HSE06 run on NaGaBr4 (sodium tetrabromogallate) [Pnma], neutral Ga_Na center, supercell of 24 atoms finished: computed largest energy gap near the Fermi level = 4.080 eV, computed energy gap between occupied and unoccupied states = 4.080 eV
HSE06 run on AgCu3Au4Sn4(010) slab [C2/m], slab thickness = 6.5 Å (remark: doubtful: the k-mesh, or the interpolation on it, may be too coarse) finished: work function = 4.41 eV
MACE-MPA-0 (machine-learned potential) run on Ru3Co(10-10) slab [P6_3/mmc], slab thickness = 4.6 Å finished: surface energy = 2.39 J/m2
r2SCAN+rVV10+SOC run on Ca2Pd3(100) slab [P4/mbm], slab thickness = 7.0 Å (remark: doubtful: it includes the strain energy of another functional's geometry) finished: surface energy = 1.20 J/m2
rVV10 run on Hf2TiTe6 [R-3] finished: second-order elastic constant C33 = 40.74 GPa, second-order elastic constant C44 = 14.15 GPa, Poisson's ratio (Voigt–Reuss–Hill average) = 0.243
SevenNet-l3i5 (machine-learned potential) run on Hf2ZrC3(110) slab [I4/mmm], slab thickness = 9.3 Å finished: surface energy = 1.83 J/m2
HSE06 run on Ca3Ag2F8 [P2/m] finished: computed electronic band gap = 4.34 eV
r2SCAN+SOC run on AuCu5Zn2 [Pbam], neutral V_Zn center, supercell of 32 atoms finished: N(E) within ~0.4 eV of EF = 0.286 states/eV per atom